Computed values

According to r2SCAN meta-GGA, TiMn₃P₂ (C2/m) has a mean Bader charge (Ti) of 1.42 e, a mean Bader charge (Mn) of 0.40 e and a mean Bader charge (P) of -1.31 e.
At the r2SCAN+rVV10 level, AgCrO₄ (C2/m) shows a mean electron effective mass of 3.50 electron masses.